Simulation summary

- TaCa$_{2}$N$_{3}$ (C2/c, #15): HSEsol B$_{0}$ 134 GPa
- PbLaO$_{2}$Br (I4mm, #107): MACE-MPA-0 (machine-learned potential) B$_{0}$ 36 GPa
- Rb4H4TeSSe2 (Cm): PET-OMat-S+D3(BJ) (machine-learned potential) B$_{0}$ 12 GPa
- SnPd$_{4}$Y$_{2}$Si$_{3}$ (Amm2, #38): DFT-PBEsol B$_{0}$ 131 GPa